{"compound": "monoclinic perovskite MnBiO3", "space_group": "C2/c, monoclinic", "method": "vdW-DF3-opt2", "remark": "the same as without the splitting, since it is a metal in vdW-DF3-opt2", "highest phonon at Γ with LO-TO splitting [cm⁻¹]": 523}
{"compound": "wurtzite BeO", "space_group": "P63mc, hexagonal", "observed": "zone-centre LO phonon 1097 cm⁻¹ (wurtzite (bromellite), E1)", "method": "r²SCAN+D4", "highest phonon at Γ with LO-TO splitting [cm⁻¹]": 1119}
{"compound": "V3LiO8", "space_group": "P21/m, monoclinic", "method": "B3LYP", "highest phonon at Γ with LO-TO splitting [cm⁻¹]": 1090}
{"compound": "diamond-cubic Ge", "space_group": "Fd-3m, cubic", "observed": "zone-centre LO phonon 298 cm⁻¹ (diamond, 290 K)", "method": "rev-vdW-DF2", "remark": "the same as without the splitting, since it has no polar mode", "highest phonon at Γ with LO-TO splitting [cm⁻¹]": 277}
{"compound": "rock-salt NaCl", "observed": "zone-centre LO phonon 264 cm⁻¹ (rock-salt, single crystal, from assignment of second-order Raman spectra)", "method": "BLYP", "highest phonon at Γ with LO-TO splitting [cm⁻¹]": 238, "LO phonon at Γ [cm⁻¹]": 238}
{"compound": "rock-salt CoO", "observed": "zone-centre LO phonon 542 cm⁻¹ (NaCl structure)", "method": "r²SCAN+U", "remark": "with HSE06's ε∞", "highest phonon at Γ with LO-TO splitting [cm⁻¹]": 581}
{"compound": "rutile SnO2", "method": "PBE+D3", "highest phonon at Γ with LO-TO splitting [cm⁻¹]": 726}
{"compound": "magnetite (Fe3O4)", "space_group": "Fd-3m, cubic", "method": "RPBE", "remark": "the same as without the splitting, since it is a metal in RPBE", "highest phonon at Γ with LO-TO splitting [cm⁻¹]": 581}
{"compound": "GdK3F6", "space_group": "P21/c, monoclinic", "method": "r²SCAN+D4", "remark": "with HSE06's ε∞", "highest phonon at Γ with LO-TO splitting [cm⁻¹]": 461}
{"compound": "NiWO4", "space_group": "P2/c", "method": "HSE06", "highest phonon at Γ with LO-TO splitting [cm⁻¹]": 923}
{"compound": "EuPd2Si2", "space_group": "I4/mmm", "method": "B3LYP", "remark": "the same as without the splitting, since it is a metal in B3LYP", "highest phonon at Γ with LO-TO splitting [cm⁻¹]": 323}
{"compound": "wulfenite (MoPbO4)", "method": "B3LYP", "highest phonon at Γ with LO-TO splitting [cm⁻¹]": 900}